crystal  space group  case  theory  remark  result
amorphous Ga-Zn oxide (Ga:Zn = 5:1)  -  O atom (neighbours Ga at 1.87 Å (which has 4 O), Ga at 1.89 Å (5 O), Ga at 2.07 Å (5 O); 4.46 Å from the defect) at an O vacancy holding one H (charge 0; as H on metal; the missing O was bonded to 3 Ga; nearest metals Ga at 1.5 Å, Ga at 2.9 Å, Ga at 3.1 Å, Ga at 3.2 Å and Ga at 3.3 Å)  HSE06 on r²SCAN geometries  a learned potential made the glass; this form is never the stable one in HSE06  local s spin magnetization inside the PAW sphere 0.009 electrons; atomic p spin population (PAW sphere) 0.065 electrons
NO adsorbed on Ge(100)-(2×1), with one H on each dimer atom  -  coverage 0.78 per nm², intact  ωB97M-V//r²SCAN+rVV10  not checked against measurements; at best metastable, as a reacted form is lower in r2SCAN+rVV10  E_ad (negative values indicate attraction to the surface) -0.15 eV
atomic B on the Si/Ti-terminated C54-TiSi2(131) surface  -  axes chosen so that a < b < c, 1.4 boron atoms per square nanometre, energetically most favourable site  rev-vdW-DF2  this method missed its lab check on pure metals  B chemisorption energy (gas ref. BH₃ − 3/2 H₂, exothermic negative) -0.82 eV
amorphous In₂O₃  -  O atom (bonded to 4 In; 3.92 Å from the defect) at an O vacancy holding one H (charge -1; as H on metal; the missing O was bonded to 4 In; nearest metals In at 1.9 Å, In at 2.2 Å, In at 2.4 Å, In at 2.4 Å and In at 3.4 Å)  r2SCAN  such values missed their lab check; a learned potential made the glass; it may ionize in a larger cell; metals trap two of the electrons, and in HSE06 such forms are almost never as stable as charge +1; includes a lasting rearrangement of the glass; the sign means little, as η is near 1  ¹⁷O quadrupolar coupling constant C_Q 2.70 MHz; quadrupolar asymmetry parameter η_Q 0.99
clean NiAl(110) surface  -  ordered monolayer of the carboxylic acid C9H18O2 (R-COOH → RCOO* + ½ H2, R = octyl), 3.46 molecules per square nanometre, with 2 in the computational cell  optB88-vdW on rev-vdW-DF2 geometries  this kind of calculation missed its lab check; such changes were mostly too negative; noisy by about 0.05 eV  coating-induced work function change -1.58 eV
Si dangling bond with three N back-bonds plus an added S atom near the interface between SiO₂ and Si₃N₄  -  6.8 Å into the a-Si₃N₄ from interface 1  HSE06  one site in one model; one charge is only metastable; the glass itself may hold the carrier; a lower structure may be missing; the passivant doesn't stay bonded at the defect; the defect moves or rebonds away from this site; its rebonding leaves an atom further out short of a bond; this method missed its lab check  (+4/+3) charge transition level above the VBM of amorphous Si₃N₄ -0.35 eV
vanadium adatom on aluminum (100)  -  -  transition-state theory on r²SCAN+rVV10  this method missed its lab check on barriers  jump rate per path along the easiest diffusion direction at 25 °C 0.022 s⁻¹; jump rate per path along the easiest diffusion direction at 100 °C 16 s⁻¹; jump rate per path along the easiest diffusion direction at 250 °C 31000 s⁻¹; jump rate per path along the easiest diffusion direction at 400 °C 2e+06 s⁻¹
a-ZrSiO₄  -  one Kr atom, lowest-energy interstitial site of one cell, centre 2.76 Å from the nearest pristine host atom, shortest contact with the host Kr···O 3.09 Å, static configuration  r²SCAN+rVV10  a learned potential made the glass; bonds of the glass change  net Bader charge of the krypton atom 0.01 e; maximum displacement d_max of any glass atom 0.99 Å; glass strain energy 0.17 eV; residual network strain energy once the penetrant is removed 0.05 eV
gas-phase dissociation SbMe2Ph⁺ → SbMePh + CH3⁺  -  -  ωB97M-V//ωB97X-D3(BJ)  not checked against measurements  dissociation energy (T = 0 K) 4.53 eV
gaseous MeNO2  -  name: nitromethane  binary-encounter-Bethe (BEB) theory on Hartree-Fock orbitals with an ωB97M-V threshold  not checked against measurements  total electron impact ionisation cross-section at 12 eV 0.0640 Å²; total electron impact ionisation cross-section at 15 eV 0.563 Å²; total electron impact ionisation cross-section at 20 eV 1.57 Å²; total electron impact ionisation cross-section at 30 eV 3.70 Å²
near-interfacial nitrogen vacancy in the HfO₂/GaN(0001) system  -  d = 0.9 Å from interface 2 into GaN, (0001̄) N-face of GaN abutting HfO₂, NN: 3 Ga + 1 Hf  TASK  one site in one model; the defect moves or rebonds away from this site; includes a wider rearrangement of the stack; the same calculation in HSE06 missed its lab check  effective correlation energy U_eff at charge state +2 0.26 eV; effective correlation energy U_eff at charge state +1 -0.58 eV
bare Rh(111) surface  -  band of the symmetric C-H stretch of CH2 bonded to C and Zn (mixed with the antisymmetric C-H stretch of CH3 bonded to C; one mode per cell) at the reacting site after the step ZnEt2 → ZnEt* + Et*, A_cell = 1.0 nm²  rev-vdW-DF2  such values missed their lab check in r2SCAN+rVV10; the product may have lower forms  ν̃_harm 2939 1/cm
4H-silicon carbide  P6₃mc  Al_{Si}-Fᵢ complex, 4H polytype, charge -1, spin 1/2, on the hexagonal site of Si, about C1 symmetry, nucleus: Si with 1 F at 1.83 Å and 4 C at 1.90 to 1.93 Å, 1.9 Å from the atom with the most spin  HSE06  this charge is never the stable one; the isotropic part lacks core polarization  weakest principal silicon-29 hyperfine coupling 19.9 MHz; ²⁹Si principal hyperfine coupling constant (intermediate in magnitude) 20.8 MHz; largest-magnitude principal component of A(²⁹Si) 22.8 MHz
α-cristobalite SiO₂(101) surface with 4.9 single silanol groups per nm²  -  O atom (in C6H13O3V; bonded to C and V; accepting an H bond from O) of the adsorbed product of the step O-VO(OiPr)2* + H → O-VO(OiPr)(OCMe2)* + H2 (earlier: VO(OiPr)3 binds at O-H and loses OiPr as iPrOH), at a coverage of 0.61/nm²  r²SCAN+rVV10  the product may have lower forms  O–C bond length 1.43 Å; O–V bond length 1.85 Å; acceptor···H separation in the H bond accepted from O–H 1.67 Å; vertical position with respect to the top non-H surface atom prior to adsorption 1.3 Å
near-interface W_Zn plus H in an a-HfO₂/a-InGaZn₄O₇ stack  -  0.3 Å into the a-HfO₂ from interface 1  HSE06  one site in one model; includes a wider rearrangement of the stack; not checked against measurements  hydrogen binding energy (positive when bound, relative to the free atom) for a charge-conserving reaction at q = +3 1.37 eV; hydrogen binding energy (positive when bound, relative to the free atom) for a charge-conserving reaction at q = +2 1.70 eV
YAl₃N₄  Cm  point defect Sr_{Al}, alloy with ordered site occupancy, 2a crystallographic site with 4 adjacent nitrogen atoms, 1.96 Å away on average  HSE06  a lower state may be missing; the host's gap may be too narrow; not checked against measurements  trap level E_t − E_v (0/−1) 0.48 eV; trap depth E_c − E_t (0/−1) 3.25 eV
ZrO2/SiO2 on Si(001)  -  O atom (bonded to 3 Zr at 1.94 to 2.27 Å; 2.5 Å from the defect's centre; 3.4 Å into the amorphous ZrO2 from the SiO2/ZrO2 interface nearest the channel's lower face) at interstitial O (charge -2; 3.2 Å into the amorphous ZrO2 from the SiO2/ZrO2 interface nearest the channel's lower face) in a stack  r²SCAN ΔSCF on HSE06 geometries  atoms' shifts narrowly missed their lab check; one small model of the interface; includes a wider rearrangement of the stack; includes this model's interface dipole  O 1s CLS vs. the average BE in the interior of the defect-free a-SiO₂ layer atop the channel -1.77 eV
initially bare amorphous HfO2, then modified (added HBr: 5.0 per nm²)  -  recoil ejection of H2O from the surface, kick along the outward normal to the group H2O as a whole, which has 1 O-Hf bond to the surface and whose O lies 3.60 Å below the highest atom, 1.19 nm² cell at 0 K, one trajectory after a recoil of 4.162 eV  r²SCAN molecular dynamics  may be off, as the trajectory didn't conserve energy well; a learned potential made the glass  ΔE_pot at 146.87 fs 2.41 eV; ΔE_pot at 177.6 fs 3.11 eV; ΔE_pot at 207.6 fs 3.32 eV; ΔE_pot at 236.1 fs 3.02 eV
titanium trialuminide  I4/mmm  Os diffusing by the vacancy mechanism, initial Os substitution on the Al sublattice with an Al vacancy, most stable pair places Os on a Ti site, chemical-potential bounds set by the pure elements or zero vacancy formation energy, no other compounds considered  PBEsol on r²SCAN geometries  the same calculation in r2SCAN missed its lab check; diffusion in real samples may be far faster  diffusion activation energy at the equilibrium vacancy concentration under Ti-rich conditions 2.91 eV; diffusion activation energy at the equilibrium vacancy concentration under Al-rich conditions 3.45 eV
substitutional chlorine impurity (Cl_O) in amorphous In-Ga-Zn-O of composition In:Ga:Zn = 4:2:3  -  site-averaged  HISS  a learned potential made the glass; not checked against measurements; a lower hop is often missed; one hop doesn't show how mobile it is  lowest single-hop migration barrier of Cl, charge +1 1.59 eV
amorphous In-Zn oxide (In:Zn = 1:2)  -  In atom (bonded to 6 O at 2.06 to 2.46 Å), defect-free, quenched sample 7  LAK on r²SCAN geometries  such values missed their lab check, which had only other elements; a learned potential made the glass  ¹¹⁵In quadrupolar coupling constant C_Q -268 MHz
ordered Hf₀.₅Zr₀.₅O₂  Pc  C_{O}-Hᵢ complex, on the O sublattice with 2 Hf and 1 Zr neighbours, average bond length 2.11 Å, total magnetization 1 μB for q = 0 and 0 μB for q = -1, in a metastable structure at q = -1  r²SCAN + one-dimensional multiphonon theory with HSE06 coupling  one charge is never the lowest (negative U); depends on where the coupling is taken; such values missed their lab check badly, and real capture can be far faster  electron-capture cross section of the 0 charge state at 300 K, direct multiphonon process 1.2e-19 cm²
zinc-blende cadmium telluride  -  P_{Te}-Vac_{Te} complex, charge +1, Cs symmetry, local vibrational mode: the highest of 4 found about its light atoms, mainly a stretch of Cd-P  RPBE at r²SCAN's lattice  -  harmonic vibrational frequency (64-site supercell, single k-point) 332 1/cm
diamond cubic Si  Fd-3m  interstitial F next to interstitial O, net spin 1 μB at charge 0 and 0 μB at charge -1, in a metastable form at charge 0  HISS  one charge is never the lowest (negative U)  ΔQ (0/-1) 2.31 amu^½ Å; maximum atomic displacement between charge states 0 and -1 0.27 Å